Simulation summary

CdZrO3 (cadmium zirconate) (space group No. 62) by HSE → distance from O to its farthest first-shell neighbor 2.396 Å
O5Pd2Y2 (space group No. 84), at the lattice parameters of Y2Co2O5 by r²SCAN → bulk modulus B0 233 GPa
WMoSi4C6 (space group P3m1) by GGA-PBEsol → E_f 0.1 eV atom⁻¹
P2Se3 (diphosphorus triselenide) (space group No. 164) by r²SCAN+D3(BJ) → E_f 0.1 eV atom⁻¹